First-principles data

compound & symmetry & functional & result \\
\hline
LaSTeY & R3m & r²SCAN+rVV10 & interband ε2 (0.5 eV) 59; interband ε2 (0.75 eV) 37; interband ε2 (1 eV) 24; interband ε2 (1.25 eV) 18; interband ε2 (1.5 eV) 16; interband ε2 (2 eV) 5.8 \\
KO5S2Ti2Y2 & P4/mmm & r²SCAN & electrons per atom (filled shells, K 3p) 6.0; band centre from the Fermi level (filled shells, K 3p) -16.08 eV; electrons per atom (filled shells, Y 4d) 1.3; band centre from the Fermi level (filled shells, Y 4d) -5.50 eV; electrons per atom (filled shells, Ti 3d) 2.1; band centre from the Fermi level (filled shells, Ti 3d) -5.57 eV \\